* tetragonal Ni4Cu3 (I4/mmm): MACE-MPA-0 (machine-learned potential) volume per atom 11.4 Å³ per atom
* tetragonal BaMg2AgSi (I4mm): HSE06 DOS near E_F (about ±0.2 eV) 0.376 states/eV per atom
* monoclinic BiSbAs2 (Pm), Sn atom occupying an As lattice site (next to 2 Bi and 4 Sb), 1 out of 16: mBEEF (remark: doubtful: it includes the strain energy of another functional's geometry) ΔE_sub 0.23 eV
* Sc2S3 (C2/c), (010) surface, 5.4 Å film: WC electron affinity (EA) 3.77 eV
* monoclinic Zr2CoGe2 (C2/m), (010) facet, 5.9 Å thick layer: SevenNet-0 (machine-learned potential) surface energy 1.84 J/m2
* Ti2VMo2 (R-3m), (0001) surface, 9.0 Å film: PBEsol DOS near E_F (about ±0.2 eV) 1.197 states/eV per atom
* monoclinic Sc6Te2Se (C2/m): SCAN+rVV10 DOS near E_F (about ±0.2 eV) 0.715 states/eV per atom
* orthorhombic BiInSe3 (Pnma): PBEsol hole conductivity effective mass (directional harmonic mean) 0.853 m0, isotropic shear modulus μ (Hill approximation) 12.76 GPa, polycrystalline Young's modulus (Hill) 34.12 GPa, Poisson's ratio (Hill) 0.337, polycrystalline longitudinal sound velocity 2.744 km s⁻¹
* orthorhombic Mg5MnPt6 (Immm), (001) facet, 18.7 Å thick layer: r2SCAN net magnetic moment μ 0.40 μ_B/atom
* tetragonal LaYAl2 (P4/mmm): N12 DOS near E_F (about ±0.4 eV) 0.583 states/eV per atom
* monoclinic BaPt3 (C2/m), Hf atom occupying a Ba lattice site (20-fold site), 1 out of 9: BEEF-vdW DOS near E_F (about ±0.4 eV) 0.603 states/eV per atom
* cubic CsLiSeO4 (F-43m): HSE06 lattice parameter a 8.164 Å, calculated density 3.453 g cm⁻³, nearest-neighbor distance averaged over all atoms 1.924 Å, average distance from Cs to its 16 nearest neighbors 3.442 Å